Simulation summary

orthorhombic nickel monosilicide (NiSi) (Pmmn), Zn_Si, 1 in 16 by BLYP → DOS near EF (about ±0.4 eV) 0.234 states/eV per atom
rhombohedral Ti2V3Fe (R-3m), Ti_V^0, 24-atom cell by optB88-vdW → DOS near EF (about ±0.4 eV) 1.150 states/eV per atom
W3ReS4Se4 (Pmm2), P substituting for Se (site 2 of 2), 1 in 8 by r2SCAN → DOS near EF (about ±0.4 eV) 0.284 states/eV per atom, near-EF spin polarization 4.14 %, total spin moment per cell 0.549 Bohr magnetons, largest local spin magnetic moment μ_spin 0.276 Bohr magnetons
trigonal PdPtSb2 (P-3m1) by r2SCAN → DOS near EF (about ±0.4 eV) 0.477 states/eV per atom
trigonal Pt7ZnCu (P312) by LDA → DOS near EF (about ±0.4 eV) 0.868 states/eV per atom
PtPdAgB (R3m), neutral B vacancy, 28-atom cell by PBEsol → DOS near EF (about ±0.4 eV) 0.308 states/eV per atom
tetragonal Y4ScSe4 (I4/m), Lu_Y, 1 in 16 by r2SCAN+SOC → DOS near EF (about ±0.4 eV) 0.631 states/eV per atom
monoclinic NiCuAl2 (Cm), V_Al^0 (next to 9 Al and 3 Ni), 36-atom cell by HSE03 → DOS near EF (about ±0.4 eV) 0.391 states/eV per atom
trigonal Pd13Tl9 (P-3m1), V_Pd^0 (site 2 of 4), 44-atom cell by HSE06 → DOS near EF (about ±0.4 eV) 0.298 states/eV per atom
tetragonal Ni12AlSi3 (P4/mmm) by r2SCAN+rVV10 → DOS near EF (about ±0.4 eV) 0.725 states/eV per atom
trigonal ZrTi2N3 (P-3m1), V_Zr^0, 48-atom cell by PBEsol → DOS near EF (about ±0.4 eV) 0.357 states/eV per atom
monoclinic ZrNbVGe6 (P2) by HSE06 → DOS near EF (about ±0.4 eV) 0.260 states/eV per atom, ΔE_mix vs. C222 Zr2VGe6 and C222 Nb2VGe6 -5.051 meV per atom
trigonal HfTaS2Te2 (P3m1) by LDA → DOS near EF (about ±0.4 eV) 0.461 states/eV per atom
orthorhombic platinum silicide (Pnma), Cu_Pt, 25% Cu by HSE06 → DOS near EF (about ±0.4 eV) 0.227 states/eV per atom
monoclinic W3GaAl3Ge2 (C2) by r2SCAN+D3(BJ)+SOC → DOS near EF (about ±0.4 eV) 0.327 states/eV per atom
tetragonal Ba2MgAl3Ge4 (P-4m2), V_Ge^0 (site 3 of 3), 30-atom cell by BLYP → DOS near EF (about ±0.4 eV) 0.326 states/eV per atom